First-principles data

* Li3YBi2 (P-3m1), (10-10) surface, 8.1 Å film: DFT-PBEsol ionisation energy 3.59 eV
* Ba2LaSbO6 (C2/m), (010) surface, 9.1 Å film: DFT-PBEsol ionisation energy 5.08 eV
* ordered PbS0.5Se0.5 (Pmn21), (1 0 0) surface, t_film = 4.3 Å: HSEsol ionisation energy 5.30 eV
* ordered SnSe0.5Te0.5 (R-3m), (11-20) surface, t_film = 4.3 Å: DFT-PBEsol ionisation energy 4.78 eV
* SnPtSe4, sheet: DFT-HSE06 ionisation energy 6.10 eV
* t-Te, (0001) surface, t_film = 6.0 Å: PBE+SOC ionisation energy 5.57 eV [experiment: Te (P3121): ionisation energy 4.9 eV (sum of gap and electron affinity)]
* LaZnSbO (P4/nmm), (1 0 0) surface, t_film = 6.3 Å: DFT-r2SCAN ionisation energy 2.94 eV
* InGaAlAs3, (10-10) film, about 7 Å thick (on the ordered crystal's own axes): DFT (LDA) ionisation energy 5.04 eV
* Ga2TeSe (R3m), sheet, 3 layers: HSE06@PBE (remark: doubtful) ionisation energy 5.64 eV
* 1T-PtSe2 (P-3m1), sheet, 1 monolayer: DFT (LDA) ionisation energy 5.83 eV
* PbFCl-type BaHCl, (1 0 0) surface, t_film = 6.6 Å: DFT-HSE06 ionisation energy 5.33 eV
* ordered AlSe0.5S0.5, sheet: DFT (LDA) ionisation energy 6.26 eV
* ordered Hf0.5Zr0.5S2 (P21/m), (0 1 0) surface, t_film = 5.6 Å: DFT-HSE06 ionisation energy 5.50 eV
* tetragonal SiS2, (1 1 0) surface, t_film = 11.7 Å: HSEsol ionisation energy 7.50 eV
* TiO2 (Pnma), (010) surface, 7.5 Å film: DFT-HSE06 ionisation energy 8.78 eV [experiment: TiO2 (anatase, I41/amd): ionisation energy 7.3 eV (valence band maximum relative to vacuum)]
* ZrWN2O2 (Pc), (0 1 0) surface, t_film = 10.2 Å: DFT-PBE ionisation energy 7.09 eV